DFT results

rev-vdW-DF2 gives the reaction H2* + Cl* → HCl* + H* on Al/Ni-terminated NiAl(110) precovered with 8.5 Cl per nm² (supercell area of 0.94 nm²) (remark: this method missed its lab check on clean surfaces' barriers; the barrier may be too high, as the path starts above the reactants' lowest state; the layer rearranges into a higher form than its reference, and a lower one may exist) an ETS − EIS, with the reactants adsorbed separately as the initial state of 1.20 eV, a reverse activation barrier from the separately adsorbed products of 0.88 eV and an ETS(covered) − ETS(clean), both relative to the gas phase of 1.22 eV.